Calculated properties

| Crystal | Space group | System | Method | Remark | Result |
|---|---|---|---|---|---|
| HgCd2Te3(010) | #44 | 13.8 Å film | HSE06 | - | calculated min. direct gap 1.492 eV |
| SnTiHfS6 | #146 | 2D form, 2 layers | N12-SX | doubtful: the cells may differ in a second way, such as a distortion that only some of them made, so their differences needn't come from the stated change | calculated min. direct gap 1.834 eV |
| Sn8AuAgNi4 | #12 | - | SOGGA11 | - | density of electronic states g(E) within roughly 0.4 eV on either side of the Fermi level 0.364 states/eV per atom |
| W2NbTaC3 | #160 | neutral Ta monovacancy, 28-atom cell, from the pure elements | PET-MAD-S 1.6 (machine-learned potential) | - | energy of formation 3.09 eV |
| Ag7Au3 | #12 | - | GGA-PBEsol | - | lowest Γ-point phonon frequency excluding acoustic modes (imaginary reported as negative) 56.98 cm-1 |
| SiSn | #53 | Ga substitutional on Sn, 1 in 16 | HSE06 | - | density of electronic states g(E) within roughly 0.4 eV on either side of the Fermi level 0.070 states/eV per atom |
| SnGeS3 | P21/c | sheet, 1 layer | r²SCAN | - | conduction-band effective mass 0.51 m0 |
| YCrO4F | C2/m | Br substituting for O (site 1 of 3), 1 in 16 | r²SCAN | - | calculated occupied-unoccupied gap 0.892 eV |
| Ag3PdLa4 | #25 | neutral interstitial La, 32-atom cell, from the pure elements | PET-OMat-S (machine-learned potential) | - | energy of formation 1.53 eV |
| GaPt7Ca2Si3 | #119 | La substitutional on Ca, 1 in 4 | r²SCAN | - | lattice parameter a 4.044 Å; c-axis lattice parameter 27.64 Å; average nearest-neighbor distance at the 14-coordinate dopant site 3.162 Å; relative change in volume per atom 1.353 % |
| NpAsTe(100) | #129 | 10.1 Å film | GGA-PBEsol | - | average nearest-neighbor distance ⟨dNN⟩ 2.908 Å; film thickness t from the outermost nuclear positions 8.513 Å; minimum interatomic distance 2.721 Å |
| ZnPd4Ti4 | #139 | neutral Ti monovacancy, 27-atom cell, from the pure elements | PET-OMAD-S (machine-learned potential) | - | energy of formation 2.08 eV |
| AgPt9Mg2 | #123 | Zn substitutional on Mg, 1 in 4 | GGA-PBEsol | - | substitution energy 1.00 eV |
| tetragonal SRO | #140 | Zr substitutional on Ru, 1 in 8 | HSE06 | - | total spin moment per cell 14 Bohr magnetons; maximum spin magnetic moment on a single atom 1.578 Bohr magnetons |
| Ge2SbTeSe2 | #6 | - | rVV10 | - | E_form -0.09 eV per atom |
| VMo2Se6 | #8 | - | vdW-DF2 | - | density of electronic states g(E) within roughly 0.4 eV on either side of the Fermi level 0.432 states/eV per atom |